DFT results

tetragonal LiLaTi₂O₆ (space group P4/mmm, #123) | GGA-PBE | volume 11.8 Å³ per atom
tetragonal W₂MoSi₆ (space group I4/mmm, #139) | SCAN | calculated band gap 0.00 eV
TiSiO4 (space group I41md) | GW (G₀W₀@PBE) | calculated band gap 3.28 eV
HfZrSnSiO8 (space group Pmmm), +6.75% shear strain between [010] and [100] | HSE06@PBE | calculated smallest direct gap 3.620 eV
fluorite-type PtGa2 (space group Fm-3m) | GGA-PBE | lattice constant a 6.009 Å | density 10.24 g/cm³ | mean distance to the nearest neighbour 2.602 Å | shortest distance from Pt to its first shell of neighbours 2.602 Å | longest distance from Pt to its first shell of neighbours 2.602 Å [lab value: a = 5.91 Å (C1 (fluorite or antifluorite type))]
As₂Te₃, free-standing 2D crystal | WC | calculated band gap 0.62 eV
α-SnSe (space group Pnma) | DFT-LDA | formation energy -0.43 eV per atom [lab value: formation enthalpy = -94.1 kJ/mol, or -0.488 eV/atom (298 K)]
cubic AuScZn₂ (space group Fm3̄m, #225) | revPBE (remark: without LO-TO splitting) | highest zone-center phonon frequency 231 cm⁻¹
Cd6S3Se2Te (space group P3m1) | Stillinger-Weber (force field) | bulk modulus 55 GPa
InAlN2 (space group P3m1), +1.5% biaxial strain in the (0001) plane, other dimensions held | GW (G₀W₀@PBE) | calculated smallest direct gap 1.445 eV [lab value: Al0.5In0.5N (alloy, wurtzite, P63mc): optical gap = 2.56 eV (film, sputtered on sapphire, degenerate n-type 10^20-10^21 cm-3, Burstein-Moss shifted)]
cubic La₂FeVS₆ (space group Fm3̄m, #225) | HSEsol | largest spin moment on one atom 3.643 μB
cubic Co₃NiSi₈ (space group Pm3̄m, #221), +2% uniaxial strain along [110] | WC | density of states within about 0.4 eV of the Fermi level 0.295 states/eV per atom